Relaxed structures from a DFT study of H on S's site in Ge4Se3S (P-1)

They can include metastable forms and reference structures, such as a clean host or a free molecule. Learned potentials proposed many of the starting structures, and made any amorphous part.

A periodic cell (Ge32HS7Se24, charge -1), relaxed in HSE06:
64
Lattice="-11.7588 0.0165 -0.0215 3.5389 -2.9523 -10.8487 -3.7098 -11.5476 0.0072" pbc="T T T"
Ge -6.94 -7.656 -9.587
Ge -11.751 -13.44 -9.505
Ge -5.87 -13.424 -9.486
Ge -1.091 -7.661 -9.494
Ge -4.532 -4.793 -9.515
Ge -9.311 -10.569 -9.45
Ge -3.414 -10.573 -9.376
Ge 1.355 -4.804 -9.412
Se -7.049 -5.133 -9.274
Se -8.371 -13.789 -9.214
Se -2.477 -13.825 -9.159
Se -5.939 -10.892 -9.199
Se -0.068 -10.928 -9.185
Se -9.448 -8.038 -9.241
Se -3.583 -8.044 -9.182
Se -1.157 -5.135 -9.168
S -8.854 -10.923 -7.08
Se -6.554 -7.966 -7.056
S -9.909 -5.163 -7.08
S -4.131 -5.129 -7.112
S -2.957 -10.945 -7.022
Se -0.641 -8.019 -7.002
Se -7.606 -2.241 -7.016
Se -1.752 -2.205 -6.994
Ge -7.518 -4.794 -6.79
Ge -8.794 -13.337 -6.725
Ge -12.331 -10.548 -6.711
Ge -6.485 -10.506 -6.724
Ge -9.877 -7.574 -6.741
Ge -4.05 -7.513 -6.709
Ge -1.751 -4.743 -6.683
Ge 0.785 -1.819 -6.636
Ge -7.914 -6.863 -4.171
Ge 0.284 -4.036 -4.22
Ge -6.823 -12.644 -4.106
Ge -10.221 -9.745 -4.111
Ge -4.355 -9.725 -4.115
Ge -2.087 -6.949 -4.126
Se -11.365 -6.526 -3.886
H -9.908 -3.955 -3.905
Ge -5.546 -3.837 -3.948
Se -10.09 -12.274 -3.772
Se -4.28 -12.248 -3.827
S -7.843 -9.287 -3.797
S -1.983 -9.339 -3.775
Se -5.421 -6.41 -3.804
S -3.133 -3.504 -3.776
Ge -8.711 -1.886 -3.783
Se -8.394 -6.205 -1.786
Se -11.868 -3.564 -1.739
Se -10.739 -9.286 -1.648
Se -4.872 -9.31 -1.637
Se -2.503 -6.414 -1.632
Ge -8.439 -3.559 -1.621
Se -9.422 -0.643 -1.633
Se -3.47 -0.589 -1.61
Ge -13.258 -9.651 -1.451
Se -5.909 -3.505 -1.47
Ge -7.383 -9.606 -1.438
Ge -10.833 -6.719 -1.409
Ge -2.62 -3.87 -1.432
Ge -4.989 -6.79 -1.322
Ge -0.152 -1.065 -1.344
Ge -5.95 -0.966 -1.295

A periodic cell (Ge32HS7Se24, charge +1), relaxed in DD-RSH-CAM:
64
Lattice="-11.7588 0.0165 -0.0215 3.5389 -2.9523 -10.8487 -3.7098 -11.5476 0.0072" pbc="T T T"
Ge -5.908 -13.411 -9.562
Ge -11.772 -13.431 -9.529
Ge -9.322 -10.584 -9.455
Ge -6.95 -7.675 -9.546
Ge -1.089 -7.679 -9.533
Ge -4.508 -4.786 -9.464
Ge -3.447 -10.59 -9.44
Ge 1.372 -4.793 -9.432
Se -3.596 -8.04 -9.258
Se -8.398 -13.801 -9.235
Se -2.511 -13.812 -9.22
Se -5.975 -10.888 -9.24
Se -0.087 -10.919 -9.198
Se -9.45 -8.033 -9.244
Se -7.026 -5.143 -9.25
Se -1.152 -5.14 -9.22
S -8.887 -10.93 -7.082
S -3.01 -10.933 -7.074
S -4.075 -5.159 -7.073
S -9.939 -5.142 -7.086
Se -6.544 -7.996 -7.031
Se -0.683 -8.002 -7.031
Se -7.641 -2.238 -7.018
Se -1.77 -2.205 -7.049
Ge -7.561 -4.774 -6.79
Ge -1.719 -4.737 -6.781
Ge -8.821 -13.34 -6.729
Ge -2.946 -13.348 -6.713
Ge -6.505 -10.551 -6.743
Ge -0.629 -10.55 -6.716
Ge -4.007 -7.581 -6.748
Ge -9.924 -7.545 -6.747
Ge -7.871 -6.987 -4.325
Ge -10.277 -9.752 -4.167
Ge -5.317 -4.054 -4.202
Ge -0.256 -3.966 -4.216
Ge -3.039 -1.185 -4.164
Ge -4.396 -9.737 -4.133
Ge -2.178 -6.999 -4.149
Se -11.462 -6.385 -3.91
Ge -8.918 -1.484 -3.918
Se -10.207 -12.304 -3.814
Se -4.273 -12.26 -3.813
S -7.88 -9.369 -3.837
S -2.02 -9.375 -3.788
Se -5.365 -6.555 -3.846
S -2.856 -3.636 -3.764
H -8.577 -3.058 -3.117
Se -8.423 -6.307 -1.863
Se -10.789 -9.261 -1.696
Se -11.736 -3.566 -1.696
Se -5.819 -3.604 -1.696
Se -3.512 -0.68 -1.666
Se -4.912 -9.371 -1.638
Se -2.489 -6.515 -1.608
Se -9.425 -0.643 -1.58
Ge -7.428 -9.687 -1.453
Ge -13.296 -9.631 -1.439
Ge -10.897 -6.706 -1.415
Ge -8.328 -3.821 -1.42
Ge -5.001 -6.847 -1.297
Ge -2.5 -3.997 -1.3
Ge -5.975 -1.077 -1.331
Ge -0.161 -1.054 -1.294

A periodic cell (Ge32HS7Se24, net moment 1 μB), relaxed in DD-RSH-CAM:
64
Lattice="-11.7588 0.0165 -0.0215 3.5389 -2.9523 -10.8487 -3.7098 -11.5476 0.0072" pbc="T T T"
Ge -11.756 -13.421 -9.492
Ge -5.869 -13.417 -9.492
Ge -6.955 -7.659 -9.531
Ge -1.107 -7.652 -9.526
Ge -9.317 -10.565 -9.427
Ge -3.43 -10.554 -9.395
Ge -4.509 -4.784 -9.424
Ge 1.357 -4.785 -9.415
Se -8.367 -13.794 -9.187
Se -2.493 -13.802 -9.172
Se -5.953 -10.885 -9.198
Se -0.079 -10.91 -9.157
Se -9.458 -8.025 -9.225
Se -3.601 -8.018 -9.208
Se -7.04 -5.121 -9.232
Se -1.168 -5.12 -9.217
S -8.868 -10.917 -7.058
S -9.935 -5.147 -7.059
S -2.999 -10.913 -7.029
Se -6.549 -7.973 -7.01
Se -0.672 -7.989 -7.012
S -4.097 -5.134 -7.05
Se -7.619 -2.226 -6.984
Se -1.744 -2.205 -6.985
Ge -7.547 -4.775 -6.758
Ge -8.803 -13.327 -6.689
Ge -6.492 -10.519 -6.708
Ge -0.624 -10.529 -6.667
Ge -9.906 -7.555 -6.723
Ge -4.022 -7.546 -6.709
Ge -1.704 -4.756 -6.711
Ge -2.929 -13.335 -6.649
Ge -7.893 -6.907 -4.222
Ge -11.293 -4.078 -4.211
Ge -10.247 -9.672 -4.097
Ge -4.369 -9.732 -4.109
Ge -2.104 -6.944 -4.138
Ge -5.411 -3.917 -4.102
Ge -3.064 -1.14 -4.137
Se -11.363 -6.562 -3.87
Ge -8.805 -1.433 -3.907
Se -4.254 -12.259 -3.812
Se -10.135 -12.208 -3.784
S -7.86 -9.296 -3.789
S -1.996 -9.333 -3.769
Se -5.392 -6.468 -3.819
H -9.694 -4.145 -3.753
S -3.031 -3.553 -3.784
Ge -8.605 -3.676 -2.02
Se -8.41 -6.222 -1.775
Se -11.776 -3.586 -1.716
Se -10.756 -9.282 -1.608
Se -4.885 -9.341 -1.616
Se -2.488 -6.442 -1.619
Se -6.014 -3.545 -1.632
Se -9.412 -0.582 -1.574
Se -3.509 -0.638 -1.628
Ge -7.403 -9.651 -1.418
Ge -13.289 -9.583 -1.416
Ge -10.859 -6.732 -1.367
Ge -2.578 -3.903 -1.424
Ge -4.989 -6.812 -1.303
Ge -0.142 -1.069 -1.316
Ge -5.992 -1.034 -1.278

A periodic cell (Ge32HS7Se24, charge -1), relaxed in DD-RSH-CAM with forces of up to 0.16 eV/Å left:
64
Lattice="-11.7588 0.0165 -0.0215 3.5389 -2.9523 -10.8487 -3.7098 -11.5476 0.0072" pbc="T T T"
Ge -6.945 -7.664 -9.598
Ge -11.757 -13.446 -9.512
Ge -5.876 -13.43 -9.497
Ge -9.303 -10.569 -9.454
Ge -1.097 -7.666 -9.5
Ge -4.531 -4.793 -9.52
Ge -3.406 -10.576 -9.376
Ge 1.358 -4.807 -9.415
Se -7.052 -5.139 -9.274
Se -8.381 -13.785 -9.215
Se -2.488 -13.825 -9.16
Se -5.936 -10.896 -9.197
Se -0.064 -10.929 -9.183
Se -9.458 -8.035 -9.244
Se -3.593 -8.043 -9.181
Se -1.157 -5.138 -9.165
S -8.86 -10.928 -7.074
Se -6.552 -7.952 -7.053
S -9.912 -5.165 -7.074
S -4.136 -5.13 -7.109
S -2.96 -10.95 -7.012
Se -0.639 -8.012 -6.998
Se -7.607 -2.233 -7.011
Se -1.752 -2.194 -6.993
Ge -7.521 -4.791 -6.782
Ge -8.789 -13.341 -6.711
Ge -12.333 -10.547 -6.7
Ge -6.492 -10.499 -6.716
Ge -9.871 -7.575 -6.729
Ge -4.046 -7.512 -6.693
Ge -1.756 -4.736 -6.672
Ge 0.791 -1.824 -6.617
Ge -7.918 -6.859 -4.186
Ge 0.289 -4.036 -4.223
Ge -6.827 -12.642 -4.12
Ge -10.214 -9.746 -4.123
Ge -4.35 -9.73 -4.127
Ge -2.09 -6.95 -4.14
Ge -5.546 -3.842 -3.954
Se -11.365 -6.532 -3.889
H -9.909 -3.927 -3.913
Se -10.092 -12.279 -3.777
Se -4.277 -12.256 -3.831
S -7.836 -9.283 -3.805
S -1.976 -9.34 -3.778
Se -5.422 -6.42 -3.804
S -3.131 -3.502 -3.78
Ge -8.717 -1.888 -3.807
Se -8.381 -6.209 -1.78
Se -10.739 -9.287 -1.651
Se -11.872 -3.561 -1.736
Se -4.872 -9.306 -1.643
Se -2.493 -6.417 -1.63
Ge -8.443 -3.57 -1.621
Se -9.413 -0.643 -1.642
Se -3.465 -0.592 -1.609
Se -5.908 -3.505 -1.467
Ge -13.263 -9.648 -1.444
Ge -7.388 -9.604 -1.436
Ge -10.828 -6.717 -1.401
Ge -2.628 -3.871 -1.428
Ge -4.982 -6.786 -1.31
Ge -0.146 -1.061 -1.335
Ge -5.95 -0.963 -1.287
